α-quartz SiO2(10-10) with 7.6 vicinal silanols per nm², after replacing 0.8 OH per nm² by Cl, 1.31 nm² cell; HSE06//r²SCAN+rVV10; shift of the vacuum level from the unmodified surface (against the potential deep in the slab): 0.07 eV
a shorted capacitor of polar (Pca21) Hf0.5Zr0.5O2 (111) between Rh(111) electrodes, 6 cation planes thick, ordered alloy, fcc Rh strained to fit the film, abrupt single-domain model, polarization counted from cubic fluorite, with 1/2 N added for each outermost cation at its top interface, polarized toward the top interface; r²SCAN+rVV10 (remark: not checked against measurements); out-of-plane electric field in the film (negative if it opposes the polarization): 1.6 MV/cm
wurtzite ZnO (P63mc), N on O's site next to Na on Zn's site, charge -1, C3v symmetry, local vibrational mode: the 2nd highest of 2, in a phonon gap; r2SCAN meta-GGA; share of the mode's kinetic energy (on the defect's N): 0.33; share of the mode's kinetic energy (on a nearby O, the highest in share of 3 such): 0.08; share of the mode's kinetic energy (on a nearby O, the 2nd highest in share of 3 such): 0.07; share of the mode's kinetic energy (on a nearby O, the 3rd highest in share of 3 such): 0.07; share of the mode's kinetic energy (on a Na 2.28 Å from the defect's N): 0.06; share of the mode's kinetic energy (on a Zn 1.92 Å from the defect's N, the highest in share of 3 such): 0.03
aqueous etch step in which H2O cleaves the Ge-Ge bond of Ge(OH)3-GeH3 (cluster model of Ge) with assistance from H3PO4, 3 further explicit waters, etchant at 1 mol/L, associative path; PBE0-D3(BJ)/SMD//B3LYP-D4 (remark: this method missed its lab check; ωB97M-V's barriers for Ge and SiGe are far above those from measured etch rates); Gibbs energy barrier at 25 °C (largest rise from the reactants or any minimum reached first): 153.9 kJ/mol; log10 of the Eyring rate per bond in s⁻¹ (25 °C, 1 mol/L of etchant): -14.2